r²SCAN+rVV10 gives a (001)-oriented polar orthorhombic HfO₂ film (space group Pca2_1) between two short-circuited CoAl(110) electrodes (8 cation planes thick, CsCl-type CoAl strained to fit the film, abrupt single-domain model, polarization counted from cubic fluorite, at the interface that the polarization points toward) (remark: not checked against measurements; the electrode is strained by up to 7.3%; the film reconstructed here) a N_contacts/A for Hf(film)–Co(electrode) of 20.4 per nm², a shortest Hf(film)–Co(electrode) distance of 2.74 Å, an average length of interfacial contacts between Hf atoms of the film and Co atoms of the electrode of 3.08 Å, a N_contacts/A for Hf(film)–Al(electrode) of 20.4 per nm², a shortest Hf(film)–Al(electrode) distance of 2.80 Å and an average length of interfacial contacts between Hf atoms of the film and Al atoms of the electrode of 3.10 Å.